{"formula": "reaction Ru(PhEt)* + O* → Ru(cyclo[C(CHCH3)CHCHCHCHCH])* + OH* on Ru(0001)", "case": "PhEt: ethylbenzene", "xc": "harmonic transition-state theory on rev-vdW-DF2", "remark": "this method missed its lab check on barriers; an adsorbate's ring lies on the surface, and has nearly left its metal; the barrier may be too low, as DFT didn't follow the whole path", "log10 of the backward rate constant in site⁻¹ s⁻¹ at 300 °C and unit coverages": 2.6}
{"formula": "reaction Al(CH3CH(CH2)CH3)3Cl* + Cu* → Al(CH3CH(CH2)CH3)2Cl* + Cu(CH3CH(CH2)CH3)* on Al/Cu-terminated θ-CuAl2(101)", "xc": "harmonic transition-state theory on rev-vdW-DF2", "remark": "this method missed its lab check on barriers; a bond is so stretched that an adsorbate may be little more than its pieces; only an estimate, as no saddle converged", "log10 of the backward rate constant in site⁻¹ s⁻¹ at 300 °C and unit coverages": 2.7}
{"formula": "dissociation of adsorbed SiClI2 into adsorbed SiClI and adsorbed I on the Si-terminated (021) surface of C49-TiSi2 (indexed with a < c < b)", "xc": "harmonic transition-state theory on rev-vdW-DF2", "remark": "this method missed its lab check on barriers; the surface itself rearranges; further bonds break past the saddle", "log10 of the backward rate constant in site⁻¹ s⁻¹ at 300 °C and unit coverages": 6.0}
{"formula": "SiH2I2* → SiH2I* + I* on a RuSi(110) slab (CsCl type, Ru/Si-terminated) with a preadsorbed Si coverage of 14.4 nm⁻²", "case": "cell cross-section 0.97 nm^2", "xc": "harmonic transition-state theory on optB88-vdW//rev-vdW-DF2", "remark": "the same calculation in rev-vdW-DF2 missed its lab check on clean surfaces' barriers; the surface itself rearranges", "log10 of the backward rate constant in site⁻¹ s⁻¹ at 300 °C and unit coverages": -0.6}
{"formula": "reaction Ir(cod)(Cp)* + O* → Ir(cyclo[CCHCHCHCH])(cod)* + OH* on Ir(111)", "case": "cod: 1,5-cyclooctadiene", "xc": "harmonic transition-state theory on r²SCAN+rVV10//rev-vdW-DF2", "remark": "the same calculation in rev-vdW-DF2 missed its lab check on barriers; an adsorbate's ring lies on the surface, and has nearly left its metal; a lower path, on which other bonds change too, may exist; only an estimate, as no saddle converged", "log10 of the backward rate constant in site⁻¹ s⁻¹ at 300 °C and unit coverages": -17.2}
{"formula": "formation of Hhfac* and NH2NH* from hfac* and N2H4* on Rh(100)", "case": "Hhfac: hexafluoroacetylacetone (enol), hfac: hexafluoroacetylacetonate", "xc": "harmonic transition-state theory on optB88-vdW//rev-vdW-DF2", "remark": "the same calculation in rev-vdW-DF2 missed its lab check on barriers", "log10 of the backward rate constant in site⁻¹ s⁻¹ at 300 °C and unit coverages": 9.6}
{"formula": "the reaction MoP(PF3)4* → Mo(PF3)4* + P* on Mo/N-terminated β-Mo2N(001)", "xc": "harmonic transition-state theory on rev-vdW-DF2", "remark": "this method missed its lab check on barriers; only an estimate, as no saddle converged", "log10 of the backward rate constant in site⁻¹ s⁻¹ at 300 °C and unit coverages": 3.3}
{"formula": "the reaction SiHCl3* → SiHCl2* + Cl* on Si-terminated tetragonal MoSi2(112) precovered with 12.1 O per nm²", "case": "1.24 nm² cell", "xc": "harmonic transition-state theory on RPBE//rev-vdW-DF2", "remark": "the surface itself rearranges; the layer has a lower arrangement that the search missed; may include a further rebuilding of the surface; the barrier may be too low, as DFT didn't follow the whole path", "log10 of the backward rate constant in site⁻¹ s⁻¹ at 300 °C and unit coverages": 2.8}
{"formula": "reaction SiH3Cl* → SiH2Cl* + H* on Si-terminated tetragonal WSi2(112) precovered with 4.0 N(CH3)2 per nm²", "case": "cell cross-section 1.24 nm^2", "xc": "harmonic transition-state theory on RPBE//rev-vdW-DF2", "log10 of the backward rate constant in site⁻¹ s⁻¹ at 300 °C and unit coverages": 1.5, "log10 γ (reaction probability per gas-phase collision with the surface, no blocking by the layer, 300 °C)": -16.6}
{"formula": "reaction SiH2I2* → SiH2I* + I* on Si-terminated Mo3Si(110) precovered with 3.0 CO per nm²", "case": "cell cross-section 1.35 nm^2", "xc": "harmonic transition-state theory on rev-vdW-DF2", "remark": "this method missed its lab check on clean surfaces' barriers; an adsorbed state may be short-lived", "log10 of the backward rate constant in site⁻¹ s⁻¹ at 300 °C and unit coverages": 7.0}
{"formula": "dissociation of adsorbed CH3CH2CH3 into adsorbed CH3CHCH3 and H on the Si/Ti-terminated Ti5Si3(0001) surface", "xc": "harmonic transition-state theory on RPBE//rev-vdW-DF2", "remark": "the program warned about an electronic state", "log10 of the backward rate constant in site⁻¹ s⁻¹ at 300 °C and unit coverages": -3.5, "log10 of the reactive sticking coefficient at 300 °C": -12.0}
{"formula": "the reaction MeCpH* → (MeCp)* + H* on Si-terminated HfSi(210) (axes b < c < a)", "case": "MeCpH: 1-methylcyclopentadiene", "xc": "harmonic transition-state theory on RPBE//rev-vdW-DF2", "remark": "the saddle is mainly another motion than the bond's breaking", "log10 of the backward rate constant in site⁻¹ s⁻¹ at 300 °C and unit coverages": 2.8, "log10 of the reactive sticking coefficient at 300 °C": -9.9}
{"formula": "F-transfer step from adsorbed CF2O to the Pt(111) surface, CF2O* → CFO* + F*", "xc": "harmonic transition-state theory on RPBE//rev-vdW-DF2", "log10 of the backward rate constant in site⁻¹ s⁻¹ at 300 °C and unit coverages": 5.2, "log10 of the reactive sticking coefficient at 300 °C": -13.8}
{"formula": "surface reaction Al(C2H5)3F_ads → Al(C2H5)2F_ads + C2H5_ads at the Al/Ru-terminated (110) surface of RuAl", "xc": "harmonic transition-state theory on rev-vdW-DF2", "remark": "this method missed its lab check on barriers", "log10 of the backward rate constant in site⁻¹ s⁻¹ at 300 °C and unit coverages": 6.7}
{"formula": "dissociation of adsorbed C2H6 into 2 adsorbed CH3 on W(110)", "xc": "harmonic transition-state theory on RPBE//rev-vdW-DF2", "remark": "only an estimate, as no saddle converged", "log10 of the backward rate constant in site⁻¹ s⁻¹ at 300 °C and unit coverages": -1.4, "log10 of the reactive sticking coefficient at 300 °C": -14.1}
{"formula": "reaction SiH3Cl* → SiH2Cl* + H* on Si-terminated TaSi2(10-12) precovered with 3.9 N(CH3)2 per nm²", "case": "cell cross-section 1.53 nm^2", "xc": "harmonic transition-state theory on RPBE//rev-vdW-DF2", "remark": "the surface itself rearranges; the layer rearranges into a higher form than its reference, and a lower one may exist; the saddle has no imaginary mode on a rigid slab", "log10 of the backward rate constant in site⁻¹ s⁻¹ at 300 °C and unit coverages": 8.8}
{"formula": "reaction tmeda* → CH3N(CH3)CH2CHN(CH3)CH3* + H* on Co/Si-terminated CoSi2(110)", "case": "tmeda: tetramethylethylenediamine", "xc": "harmonic transition-state theory on RPBE//rev-vdW-DF2", "log10 of the backward rate constant in site⁻¹ s⁻¹ at 300 °C and unit coverages": 6.8, "log10 of the reactive sticking coefficient at 300 °C": -14.0}
{"formula": "the reaction ZrCl* + H* → Zr* + HCl* on Al-terminated D023-ZrAl3(110)", "xc": "harmonic transition-state theory on RPBE//rev-vdW-DF2", "remark": "no saddle was found on the path", "log10 of the backward rate constant in site⁻¹ s⁻¹ at 300 °C and unit coverages": 12.9}
{"formula": "the reaction Ni(C2H4)Cl* → NiCl* + C2H4* on Al-terminated Ni2Al3(10-11)", "xc": "harmonic transition-state theory on r²SCAN+rVV10//rev-vdW-DF2", "remark": "the same calculation in rev-vdW-DF2 missed its lab check on barriers; the barrier may be too low, as DFT didn't follow the whole path", "log10 of the backward rate constant in site⁻¹ s⁻¹ at 300 °C and unit coverages": 2.4}
{"formula": "surface reaction Si2H6* + Br* ⟶ SiH3SiH2* + HBr* over Si-terminated NbSi2(10-12) with 6.5 nm⁻² of preadsorbed Br", "case": "cell cross-section 1.53 nm^2", "xc": "harmonic transition-state theory on RPBE//rev-vdW-DF2", "remark": "the surface itself rearranges; the layer rearranges into a higher form than its reference, and a lower one may exist; an adsorbed state may be short-lived; the barrier may be too high, as the path starts above the reactants' lowest state", "log10 of the backward rate constant in site⁻¹ s⁻¹ at 300 °C and unit coverages": -6.5}
{"formula": "the reaction SiHCl3* → SiHCl2* + Cl* on Ni/Si-terminated NiSi(111) precovered with 8.6 CO per nm²", "case": "1.16 nm² cell", "xc": "harmonic transition-state theory on RPBE//rev-vdW-DF2", "remark": "the surface itself rearranges; the layer rearranges into a higher form than its reference, and a lower one may exist; the barrier may be too high, as the path starts above the reactants' lowest state; further bonds break past the saddle", "log10 of the backward rate constant in site⁻¹ s⁻¹ at 300 °C and unit coverages": -7.6}
{"formula": "reaction SiCl* → Cl* + Si* on Ni-terminated δ-Ni2Si(100) (axes b < a < c) precovered with 15.3 Si per nm²", "case": "cell cross-section 1.05 nm^2", "xc": "harmonic transition-state theory on r²SCAN+rVV10//rev-vdW-DF2", "remark": "the same calculation in rev-vdW-DF2 missed its lab check on clean surfaces' barriers; the barrier may be too high, as the path starts above the reactants' lowest state", "log10 of the backward rate constant in site⁻¹ s⁻¹ at 300 °C and unit coverages": 2.6}
{"formula": "Si2H6* dissociation to 2 SiH3* on the Mo(110) surface covered with 1.7 (CH3)3CN per nm²", "case": "cell cross-section 1.75 nm^2", "xc": "harmonic transition-state theory on RPBE//rev-vdW-DF2", "remark": "an adsorbed state may be short-lived; the path may rise further; only an estimate, as no saddle converged; further bonds break past the saddle", "log10 of the backward rate constant in site⁻¹ s⁻¹ at 300 °C and unit coverages": -28.0}
{"formula": "reaction Cu(C2H5)* + H* → Cu* + C2H6* on Al/Cu-terminated η2-CuAl(001) (axes b < c < a)", "xc": "harmonic transition-state theory on r²SCAN+rVV10//rev-vdW-DF2", "remark": "the same calculation in rev-vdW-DF2 missed its lab check on barriers", "log10 of the backward rate constant in site⁻¹ s⁻¹ at 300 °C and unit coverages": 5.7}